Relaxed structures from a DFT study of Ti substituting for Ni at the Σ5 (210)[001] symmetric tilt grain boundary in fluorite NiSi2

They can include metastable forms and reference structures, such as a clean host or a free molecule. Learned potentials proposed many of the starting structures, and made any amorphous part.

A periodic cell (Ni83Si168Ti), relaxed in r2SCAN with the first 42 atoms held:
252
Lattice="10.7722 0 0 5.3861 12.0437 0 0 0 25.7388" pbc="T T T"
Si 12.147 4.046 0.102
Si 4.014 4.057 0.12
Ni 2.696 5.966 0.09
Si 9.455 10.068 0.102
Si 12.093 10.079 0.12
Ni 10.775 11.988 0.09
Si 9.263 4.115 0.163
Si 6.57 10.136 0.163
Si 6.797 3.93 0.279
Si 14.876 9.952 0.279
Ni 10.621 0.058 0.409
Ni 7.928 6.08 0.409
Si 1.195 1.73 1.262
Si 4.316 1.717 1.298
Si 9.155 1.817 1.287
Si 12.395 7.739 1.298
Si 6.462 7.84 1.287
Si 9.274 7.751 1.262
Ni 6.696 1.787 1.36
Ni 4.003 7.809 1.36
Ni 10.716 3.628 1.915
Ni 8.023 9.65 1.915
Ni 5.268 3.761 1.99
Ni 13.347 9.783 1.99
Si 3.988 5.501 23.761
Si 6.817 5.533 23.784
Si 9.336 5.643 23.813
Si 12.13 5.596 23.805
Si 12.068 11.523 23.761
Si 9.437 11.618 23.805
Si 14.896 11.555 23.784
Si 6.643 11.665 23.813
Ni 5.478 3.757 24.126
Ni 10.667 3.772 24.136
Ni 7.974 9.794 24.136
Ni 13.557 9.779 24.126
Si 9.615 1.795 24.716
Si 6.922 7.817 24.716
Si 6.573 1.77 24.83
Si 3.88 7.792 24.83
Si 2.765 2.062 25.245
Si 10.844 8.084 25.245
Si 12.139 5.441 2.307
Si 3.982 5.64 2.289
Si 9.445 11.464 2.299
Si 12.06 11.66 2.284
Si 6.719 5.473 2.422
Si 9.368 5.469 2.358
Si 6.674 11.489 2.364
Si 14.801 11.488 2.428
Ni 2.698 1.204 3.01
Ni 10.776 7.226 3.014
Ni 8.149 1.212 3.212
Ni 5.456 7.234 3.225
Si 6.712 2.987 3.594
Si 12.114 3.009 3.633
Si 14.789 9.007 3.599
Si 4.005 3.024 3.688
Si 9.445 3.016 3.721
Si 6.759 9.029 3.742
Si 9.411 9.019 3.65
Si 12.09 9.04 3.689
Ni 2.656 4.865 4.148
Ni 10.731 10.875 4.131
Ni 8.096 4.835 4.198
Ni 5.406 10.848 4.217
Si 1.382 0.579 4.829
Si 4.021 0.592 4.821
Si 9.46 6.6 4.838
Si 12.095 6.621 4.835
Si 6.718 0.567 4.856
Si 9.458 0.57 4.889
Si 4.038 6.594 4.888
Si 6.761 6.59 4.914
Ni 5.371 2.367 5.475
Ni 10.832 2.385 5.47
Ni 8.133 8.384 5.512
Ni 13.453 8.392 5.487
Si 4.032 4.209 5.982
Si 6.729 4.175 5.987
Si 9.443 4.193 6.004
Si 12.147 4.217 5.999
Si 6.75 10.195 6.03
Si 9.454 10.226 5.988
Si 12.091 10.22 5.975
Si 14.822 10.182 6.014
Ni 8.105 11.992 6.629
Ni 13.447 11.969 6.646
Ni 5.388 5.951 6.696
Ni 10.785 5.983 6.653
Si 9.416 1.732 7.189
Si 1.395 1.755 7.214
Si 6.719 1.732 7.267
Si 4.058 1.75 7.281
Si 6.755 7.735 7.279
Si 4.036 7.756 7.286
Si 9.436 7.757 7.289
Si 12.141 7.776 7.29
Ni 8.08 3.554 7.746
Ni 2.723 3.59 7.763
Ni 5.412 9.551 7.81
Ni 10.775 9.598 7.77
Si 9.432 5.338 8.426
Si 12.138 5.36 8.43
Si 14.81 11.33 8.418
Si 6.756 11.361 8.406
Si 9.418 11.371 8.441
Si 4.085 5.323 8.527
Si 6.717 5.295 8.502
Si 12.135 11.354 8.469
Ni 10.777 1.105 8.916
Ni 5.386 1.105 9.082
Ni 8.076 7.084 9.082
Ni 13.489 7.118 9.087
Si 1.343 2.937 9.519
Si 9.452 2.898 9.495
Si 6.773 2.913 9.645
Si 6.735 8.895 9.635
Si 9.401 8.97 9.569
Si 12.12 8.974 9.623
Si 4.015 2.946 9.653
Si 4.088 8.927 9.71
Ni 10.787 4.713 10.195
Ni 8.057 10.741 10.241
Ni 13.499 10.725 10.211
Ni 5.418 4.689 10.321
Si 9.534 0.359 10.813
Si 1.231 0.451 10.778
Si 6.727 0.405 10.903
Si 4.085 0.469 10.886
Si 3.97 6.463 10.932
Si 9.396 6.476 10.943
Si 12.123 6.522 10.875
Si 6.878 6.415 10.972
Ni 2.55 2.187 11.248
Ni 8.225 2.185 11.236
Ni 10.692 8.303 11.255
Ni 5.47 8.262 11.439
Si 9.338 4.117 11.825
Si 6.393 10.332 11.877
Si 12.198 4.174 11.955
Si 9.521 10.261 12.002
Si 5.324 3.633 12.305
Si 13.213 10.081 12.325
Ni 13.344 6.016 12.835
Ni 5.452 0.027 12.957
Si 3.984 1.831 13.002
Si 9.601 1.813 13.032
Si 6.827 1.879 12.991
Si 12.146 7.995 12.988
Ni 8.328 5.818 13.082
Ti 5.418 5.985 13.098
Si 3.869 8.136 13.092
Si 9.383 8.063 13.13
Si 1.288 2.005 13.173
Si 6.986 8.101 13.168
Ni 5.568 11.922 13.576
Si 6.984 4.212 14.095
Si 9.733 4.152 14.15
Si 3.69 4.284 14.102
Si 7.196 10.299 14.121
Si 14.849 10.298 14.136
Ni 12.132 4.181 14.231
Si 11.841 10.306 14.242
Ni 9.523 10.301 14.266
Ni 8.195 2.39 14.811
Ni 2.827 2.262 14.887
Ni 10.875 8.243 14.853
Si 12.189 6.37 15.118
Si 3.963 6.677 15.135
Si 4.109 0.38 15.204
Si 6.73 0.598 15.211
Si 9.401 6.525 15.223
Si 6.799 6.704 15.192
Si 9.485 0.536 15.31
Si 1.4 0.555 15.407
Ni 5.402 4.89 15.781
Ni 13.419 10.842 15.915
Ni 10.71 4.82 16.089
Ni 8.031 10.793 16.14
Si 4.14 9.051 16.395
Si 1.36 3.031 16.483
Si 4.097 3.056 16.547
Si 6.751 3.061 16.496
Si 6.606 9.015 16.473
Si 9.48 9.045 16.485
Si 9.433 3.012 16.63
Si 12.119 9.021 16.576
Ni 5.426 1.198 17.021
Ni 8.037 7.231 17.019
Ni 13.542 7.229 16.976
Ni 10.763 1.197 17.134
Si 4.072 5.437 17.654
Si 6.7 5.446 17.668
Si 12.147 5.479 17.724
Si 12.125 11.457 17.727
Si 14.774 11.457 17.719
Si 9.38 5.469 17.755
Si 6.706 11.467 17.8
Si 9.448 11.477 17.773
Ni 2.715 3.667 18.342
Ni 8.02 3.656 18.365
Ni 5.328 9.677 18.371
Ni 10.789 9.676 18.382
Si 12.159 7.85 18.848
Si 9.398 7.879 18.844
Si 4.058 1.832 18.86
Si 6.711 1.817 18.881
Si 9.396 1.838 18.903
Si 1.36 1.859 18.893
Si 4.019 7.845 18.86
Si 6.71 7.866 18.851
Ni 8.059 0.042 19.523
Ni 5.37 6.053 19.48
Ni 10.776 6.109 19.512
Ni 2.71 0.078 19.556
Si 6.704 4.276 20.134
Si 9.418 4.308 20.108
Si 12.12 4.292 20.134
Si 6.725 10.319 20.115
Si 14.782 10.292 20.138
Si 4.027 4.265 20.159
Si 9.424 10.298 20.16
Si 12.108 10.28 20.176
Ni 5.375 2.432 20.65
Ni 10.752 2.476 20.637
Ni 13.458 8.443 20.647
Ni 8.05 8.477 20.62
Si 6.723 0.65 21.316
Si 1.349 0.713 21.339
Si 9.408 0.675 21.302
Si 4.041 6.666 21.294
Si 6.705 6.688 21.279
Si 9.433 6.732 21.327
Si 4.017 0.683 21.379
Si 12.081 6.705 21.364
Ni 2.676 4.911 21.944
Ni 8.077 4.937 21.893
Ni 5.382 10.955 21.896
Ni 10.758 10.924 21.956
Si 6.75 3.068 22.427
Si 9.395 3.109 22.413
Si 6.702 9.122 22.407
Si 14.827 9.083 22.426
Si 4.039 3.058 22.509
Si 12.082 3.096 22.512
Si 9.384 9.105 22.507
Si 12.123 9.069 22.513
Ni 2.655 1.313 23.137
Ni 8.071 1.272 23.111
Ni 5.378 7.289 23.104
Ni 10.733 7.33 23.137

A periodic cell (Ni83Si168Ti), relaxed in r2SCAN with the first 42 atoms held:
252
Lattice="10.7722 0 0 5.3861 12.0437 0 0 0 25.7388" pbc="T T T"
Si 12.147 4.046 0.102
Si 4.014 4.057 0.12
Ni 2.696 5.966 0.09
Si 9.455 10.068 0.102
Si 12.093 10.079 0.12
Ni 10.775 11.988 0.09
Si 9.263 4.115 0.163
Si 6.57 10.136 0.163
Si 6.797 3.93 0.279
Si 14.876 9.952 0.279
Ni 10.621 0.058 0.409
Ni 7.928 6.08 0.409
Si 1.195 1.73 1.262
Si 4.316 1.717 1.298
Si 9.155 1.817 1.287
Si 12.395 7.739 1.298
Si 6.462 7.84 1.287
Si 9.274 7.751 1.262
Ni 6.696 1.787 1.36
Ni 4.003 7.809 1.36
Ni 10.716 3.628 1.915
Ni 8.023 9.65 1.915
Ni 5.268 3.761 1.99
Ni 13.347 9.783 1.99
Si 3.988 5.501 23.761
Si 6.817 5.533 23.784
Si 9.336 5.643 23.813
Si 12.13 5.596 23.805
Si 12.068 11.523 23.761
Si 9.437 11.618 23.805
Si 14.896 11.555 23.784
Si 6.643 11.665 23.813
Ni 5.478 3.757 24.126
Ni 10.667 3.772 24.136
Ni 7.974 9.794 24.136
Ni 13.557 9.779 24.126
Si 9.615 1.795 24.716
Si 6.922 7.817 24.716
Si 6.573 1.77 24.83
Si 3.88 7.792 24.83
Si 2.765 2.062 25.245
Si 10.844 8.084 25.245
Si 12.134 5.448 2.313
Si 3.983 5.644 2.297
Si 9.447 11.471 2.312
Si 12.065 11.666 2.291
Si 6.714 5.48 2.42
Si 9.374 5.477 2.357
Si 6.677 11.498 2.361
Si 14.798 11.499 2.424
Ni 2.697 1.214 3.017
Ni 10.778 7.242 3.014
Ni 8.15 1.222 3.223
Ni 5.457 7.252 3.219
Si 6.713 2.999 3.598
Si 12.112 3.02 3.646
Si 14.794 9.028 3.602
Si 4 3.042 3.692
Si 9.447 3.026 3.731
Si 9.425 9.046 3.651
Si 6.755 9.053 3.739
Si 12.087 9.066 3.696
Ni 2.649 4.881 4.159
Ni 8.097 4.853 4.189
Ni 5.404 10.877 4.204
Ni 10.745 10.908 4.157
Si 1.381 0.604 4.845
Si 4.02 0.62 4.836
Si 9.455 6.625 4.83
Si 12.099 6.653 4.835
Si 6.738 0.603 4.892
Si 9.46 0.597 4.91
Si 4.027 6.627 4.87
Si 6.774 6.623 4.898
Ni 5.367 2.4 5.486
Ni 10.828 2.4 5.491
Ni 8.141 8.423 5.502
Ni 13.455 8.434 5.493
Si 4.028 4.244 5.994
Si 6.728 4.213 5.978
Si 9.446 4.222 5.997
Si 12.137 4.239 6.015
Si 6.758 10.241 6.012
Si 14.823 10.239 6.011
Si 9.455 10.264 6.003
Si 12.116 10.273 6.005
Ni 10.777 6.017 6.636
Ni 8.096 12.027 6.646
Ni 5.39 6.008 6.656
Ni 13.486 12.036 6.715
Si 1.389 1.8 7.26
Si 4.055 1.791 7.29
Si 6.722 1.789 7.286
Si 9.474 1.791 7.268
Si 4.045 7.809 7.276
Si 6.746 7.801 7.258
Si 9.445 7.807 7.279
Si 12.129 7.807 7.286
Ni 8.084 3.612 7.737
Ni 2.707 3.621 7.783
Ni 5.418 9.638 7.778
Ni 10.784 9.645 7.78
Si 9.421 5.403 8.413
Si 12.111 5.393 8.426
Si 9.429 11.419 8.449
Si 4.076 5.371 8.463
Si 6.723 5.365 8.452
Si 6.769 11.434 8.458
Si 12.153 11.392 8.514
Si 14.851 11.409 8.501
Ni 5.392 1.148 9.101
Ni 10.857 1.219 9.074
Ni 13.479 7.141 9.066
Ni 8.066 7.169 9.057
Si 9.426 2.971 9.521
Si 6.799 2.958 9.63
Si 4.071 8.954 9.626
Si 6.764 9.03 9.591
Si 9.393 9.049 9.58
Si 12.124 8.996 9.622
Si 4.001 2.985 9.68
Si 1.519 3.031 9.762
Ni 5.407 4.734 10.241
Ni 10.728 4.797 10.201
Ni 13.514 10.726 10.262
Ni 8.093 10.885 10.309
Si 4.142 0.64 10.902
Si 1.347 0.717 10.878
Si 6.785 6.441 10.937
Si 4.02 6.474 10.916
Si 9.312 6.536 10.942
Si 12.14 6.565 10.864
Si 9.623 0.282 10.983
Si 6.725 0.369 10.974
Ni 8.202 2.191 11.248
Ni 5.476 8.317 11.295
Ni 10.684 8.316 11.254
Si 9.244 4.194 11.837
Si 6.23 10.472 11.814
Si 12.021 4.287 11.981
Si 9.768 10.31 11.954
Si 5.315 3.961 12.305
Si 13.402 9.936 12.369
Ti 2.679 -0.001 12.918
Ni 13.412 6.027 12.887
Si 9.55 1.846 13.048
Si 4.277 1.977 12.96
Si 6.789 1.954 12.993
Si 1.162 2.101 13.044
Si 3.973 7.946 12.984
Si 6.907 7.909 13.019
Si 12.146 7.965 12.988
Si 9.336 8.092 13.127
Ni 5.553 0.022 13.152
Ni 8.23 5.891 13.211
Ni 5.427 11.96 13.623
Si 6.867 4.246 14.11
Si 3.77 4.289 14.12
Si 9.707 4.158 14.152
Ni 12.187 4.191 14.223
Si 6.892 10.114 14.201
Ni 9.466 10.228 14.224
Si 11.905 10.246 14.219
Si 14.884 10.239 14.203
Ni 2.838 2.187 14.713
Ni 8.138 2.397 14.819
Ni 10.868 8.241 14.848
Ni 5.428 8.35 14.783
Si 12.176 6.369 15.148
Si 4.141 0.35 15.226
Si 6.76 0.541 15.213
Si 6.796 6.525 15.194
Si 4.007 6.557 15.179
Si 9.421 0.533 15.336
Si 9.425 6.518 15.255
Si 1.37 0.539 15.385
Ni 5.371 4.781 15.859
Ni 13.441 10.778 15.954
Ni 10.715 4.778 16.075
Ni 8.02 10.778 16.099
Si 1.387 2.989 16.392
Si 4.062 2.943 16.489
Si 6.729 2.997 16.526
Si 4.051 8.995 16.54
Si 9.447 9.002 16.477
Si 9.415 2.99 16.621
Si 6.706 8.986 16.603
Si 12.118 8.969 16.581
Ni 5.422 1.131 17.023
Ni 8.057 7.16 17.047
Ni 13.495 7.151 17.007
Ni 10.764 1.179 17.118
Si 4.057 5.388 17.686
Si 6.689 5.403 17.691
Si 12.127 5.413 17.737
Si 12.114 11.404 17.731
Si 14.793 11.432 17.728
Si 9.399 5.414 17.761
Si 6.705 11.438 17.779
Si 9.437 11.427 17.757
Ni 2.71 3.594 18.297
Ni 8.019 3.621 18.375
Ni 5.344 9.636 18.373
Ni 10.769 9.627 18.374
Si 1.346 1.821 18.892
Si 4.058 1.784 18.853
Si 6.705 1.784 18.877
Si 9.402 1.814 18.903
Si 4.012 7.797 18.868
Si 6.719 7.81 18.875
Si 9.405 7.823 18.863
Si 12.134 7.798 18.86
Ni 2.701 0.035 19.54
Ni 8.062 0.016 19.51
Ni 5.364 6.029 19.499
Ni 10.775 6.055 19.534
Si 4.017 4.23 20.134
Si 12.125 4.245 20.122
Si 6.705 4.253 20.142
Si 9.409 4.274 20.122
Si 6.724 10.288 20.126
Si 14.789 10.271 20.139
Si 9.421 10.266 20.161
Si 12.099 10.259 20.166
Ni 5.371 2.41 20.642
Ni 10.75 2.447 20.644
Ni 8.052 8.446 20.632
Ni 13.455 8.428 20.638
Si 6.726 0.634 21.312
Si 1.35 0.69 21.333
Si 9.403 0.654 21.303
Si 4.037 6.652 21.305
Si 6.699 6.666 21.298
Si 9.433 6.705 21.335
Si 4.008 0.665 21.368
Si 12.084 6.686 21.366
Ni 2.679 4.89 21.93
Ni 8.071 4.918 21.904
Ni 5.38 10.94 21.901
Ni 10.758 10.916 21.953
Si 6.74 3.051 22.427
Si 9.396 3.094 22.417
Si 6.704 9.11 22.412
Si 14.821 9.071 22.427
Si 4.043 3.046 22.508
Si 12.08 3.083 22.513
Si 9.384 9.097 22.511
Si 12.125 9.064 22.51
Ni 2.655 1.307 23.133
Ni 8.069 1.266 23.111
Ni 5.375 7.286 23.111
Ni 10.736 7.327 23.135

A periodic cell (Ni83Si168Ti), relaxed in r2SCAN with the first 42 atoms held:
252
Lattice="10.7722 0 0 5.3861 12.0437 0 0 0 25.7388" pbc="T T T"
Si 12.147 4.046 0.102
Si 4.014 4.057 0.12
Ni 2.696 5.966 0.09
Si 9.455 10.068 0.102
Si 12.093 10.079 0.12
Ni 10.775 11.988 0.09
Si 9.263 4.115 0.163
Si 6.57 10.136 0.163
Si 6.797 3.93 0.279
Si 14.876 9.952 0.279
Ni 10.621 0.058 0.409
Ni 7.928 6.08 0.409
Si 1.195 1.73 1.262
Si 4.316 1.717 1.298
Si 9.155 1.817 1.287
Si 12.395 7.739 1.298
Si 6.462 7.84 1.287
Si 9.274 7.751 1.262
Ni 6.696 1.787 1.36
Ni 4.003 7.809 1.36
Ni 10.716 3.628 1.915
Ni 8.023 9.65 1.915
Ni 5.268 3.761 1.99
Ni 13.347 9.783 1.99
Si 3.988 5.501 23.761
Si 6.817 5.533 23.784
Si 9.336 5.643 23.813
Si 12.13 5.596 23.805
Si 12.068 11.523 23.761
Si 9.437 11.618 23.805
Si 14.896 11.555 23.784
Si 6.643 11.665 23.813
Ni 5.478 3.757 24.126
Ni 10.667 3.772 24.136
Ni 7.974 9.794 24.136
Ni 13.557 9.779 24.126
Si 9.615 1.795 24.716
Si 6.922 7.817 24.716
Si 6.573 1.77 24.83
Si 3.88 7.792 24.83
Si 2.765 2.062 25.245
Si 10.844 8.084 25.245
Si 12.137 5.447 2.307
Si 3.981 5.643 2.298
Si 9.443 11.469 2.306
Si 12.065 11.665 2.289
Si 6.72 5.476 2.426
Si 9.37 5.474 2.358
Si 6.677 11.498 2.355
Si 14.797 11.498 2.423
Ni 2.697 1.215 3.012
Ni 10.777 7.232 3.013
Ni 8.152 1.224 3.219
Ni 5.459 7.242 3.228
Si 6.717 3.001 3.596
Si 14.793 9.019 3.598
Si 3.998 3.042 3.69
Si 9.451 3.024 3.74
Si 12.109 3.016 3.651
Si 6.758 9.043 3.742
Si 9.417 9.031 3.652
Si 12.088 9.051 3.691
Ni 10.736 10.892 4.14
Ni 8.103 4.848 4.201
Ni 2.642 4.881 4.16
Ni 5.408 10.871 4.195
Si 1.381 0.598 4.834
Si 4.026 0.616 4.822
Si 9.463 6.617 4.842
Si 12.083 6.643 4.848
Si 6.721 0.591 4.866
Si 9.465 0.591 4.899
Si 4.038 6.609 4.889
Si 6.767 6.606 4.918
Ni 5.373 2.396 5.474
Ni 10.832 2.397 5.513
Ni 8.142 8.403 5.514
Ni 13.456 8.409 5.485
Si 4.026 4.228 5.987
Si 6.74 4.193 5.994
Si 9.447 4.22 6.019
Si 12.135 4.245 6.021
Si 6.76 10.229 6.007
Si 9.46 10.248 5.995
Si 12.106 10.247 5.979
Si 14.815 10.222 5.991
Ni 8.108 12.02 6.626
Ni 5.391 5.967 6.691
Ni 10.768 6.028 6.686
Ni 13.456 12.008 6.657
Si 9.435 1.748 7.253
Si 1.388 1.758 7.268
Si 4.064 1.776 7.277
Si 6.736 1.776 7.263
Si 4.039 7.788 7.283
Si 6.743 7.78 7.275
Si 9.411 7.806 7.321
Si 12.158 7.806 7.305
Ni 5.406 9.607 7.741
Ni 2.718 3.606 7.779
Ni 8.097 3.597 7.77
Ni 10.799 9.634 7.775
Si 12.133 5.386 8.449
Si 6.764 11.379 8.408
Si 9.451 11.419 8.419
Si 14.816 11.351 8.435
Si 4.089 5.345 8.517
Si 6.717 5.344 8.505
Si 9.408 5.402 8.46
Si 12.168 11.381 8.489
Ni 10.791 1.096 9.028
Ni 5.422 1.153 9.078
Ni 13.509 7.138 9.113
Ni 7.995 7.179 9.15
Si 9.465 2.921 9.532
Si 1.337 2.966 9.55
Si 4.057 3.002 9.646
Si 9.436 9.003 9.57
Si 12.116 8.992 9.635
Si 6.78 2.971 9.656
Si 4.149 8.926 9.733
Si 6.599 8.969 9.675
Ni 10.775 4.749 10.233
Ni 13.54 10.715 10.239
Ni 8.125 10.799 10.201
Ni 5.427 4.783 10.364
Si 6.75 0.403 10.91
Si 9.547 0.354 10.932
Si 1.305 0.501 10.884
Si 4.104 0.528 10.866
Si 9.392 6.5 10.941
Si 12.149 6.526 10.909
Si 3.925 6.481 10.973
Si 6.954 6.372 11.062
Ni 2.616 2.289 11.249
Ni 8.205 2.226 11.252
Ni 10.701 8.282 11.27
Si 9.253 4.192 11.849
Si 6.695 10.237 11.832
Si 12.237 4.23 11.971
Si 9.573 10.259 11.951
Si 5.3 3.641 12.304
Si 13.378 9.99 12.328
Ni 5.398 0.015 12.93
Si 3.892 8.053 12.891
Si 6.971 8.068 12.88
Si 3.989 1.831 13.017
Si 6.786 1.872 12.983
Si 9.605 1.874 13.018
Ni 13.355 6.044 12.991
Si 12.12 7.982 13.03
Si 1.295 2.059 13.14
Ti 5.416 5.99 13.104
Ni 5.584 11.949 13.121
Si 9.362 8.078 13.151
Ni 8.294 5.845 13.336
Si 3.706 4.237 14.131
Si 6.951 4.163 14.119
Si 14.963 10.334 14.08
Si 9.747 4.149 14.161
Si 6.962 10.268 14.199
Ni 9.43 10.251 14.222
Si 11.822 10.301 14.167
Ni 12.147 4.186 14.25
Ni 5.455 8.418 14.657
Ni 8.185 2.336 14.793
Ni 2.795 2.214 14.878
Ni 10.865 8.272 14.875
Si 4.105 0.345 15.185
Si 9.503 0.512 15.229
Si 6.723 0.553 15.2
Si 12.16 6.378 15.159
Si 3.975 6.626 15.199
Si 6.853 6.601 15.225
Si 1.34 0.52 15.293
Si 9.447 6.535 15.294
Ni 5.384 4.806 15.799
Ni 13.461 10.816 15.868
Ni 10.712 4.784 16.112
Ni 8.007 10.819 16.115
Si 1.368 3.011 16.492
Si 4.074 2.993 16.55
Si 6.751 3.01 16.497
Si 4.056 9.013 16.453
Si 9.441 9.047 16.479
Si 9.412 2.99 16.619
Si 6.699 8.998 16.551
Si 12.143 9.01 16.565
Ni 5.43 1.158 17.013
Ni 13.502 7.176 17.013
Ni 10.754 1.161 17.071
Ni 8.061 7.2 17.07
Si 4.067 5.399 17.659
Si 6.693 5.42 17.661
Si 12.143 11.43 17.697
Si 14.773 11.439 17.703
Si 9.389 5.439 17.775
Si 12.135 5.437 17.753
Si 6.699 11.457 17.794
Si 9.433 11.464 17.758
Ni 5.325 9.636 18.327
Ni 2.718 3.634 18.354
Ni 8.012 3.635 18.361
Ni 10.786 9.664 18.359
Si 1.345 1.829 18.868
Si 4.062 1.799 18.86
Si 6.706 1.792 18.875
Si 9.398 1.811 18.878
Si 4.011 7.812 18.863
Si 6.708 7.832 18.869
Si 12.136 7.828 18.857
Si 9.418 7.859 18.865
Ni 8.061 0.02 19.509
Ni 5.367 6.034 19.478
Ni 10.775 6.081 19.536
Ni 2.699 0.058 19.555
Si 6.703 4.257 20.135
Si 9.407 4.29 20.113
Si 12.124 4.271 20.143
Si 6.715 10.298 20.099
Si 14.787 10.272 20.119
Si 4.024 4.244 20.164
Si 9.426 10.288 20.154
Si 12.101 10.269 20.169
Ni 5.375 2.411 20.649
Ni 10.746 2.456 20.618
Ni 13.455 8.435 20.641
Ni 8.051 8.47 20.622
Si 6.73 0.635 21.311
Si 1.347 0.702 21.339
Si 9.403 0.66 21.296
Si 4.037 6.656 21.294
Si 6.705 6.676 21.282
Si 9.427 6.721 21.334
Si 4.006 0.671 21.377
Si 12.085 6.694 21.369
Ni 2.678 4.901 21.949
Ni 8.072 4.925 21.898
Ni 5.379 10.942 21.883
Ni 10.757 10.919 21.954
Si 6.745 3.056 22.427
Si 9.397 3.098 22.408
Si 6.703 9.118 22.407
Si 14.823 9.078 22.423
Si 4.042 3.048 22.511
Si 12.078 3.086 22.507
Si 9.383 9.104 22.509
Si 12.123 9.068 22.511
Ni 2.652 1.31 23.138
Ni 8.072 1.268 23.11
Ni 5.377 7.287 23.101
Ni 10.733 7.33 23.135
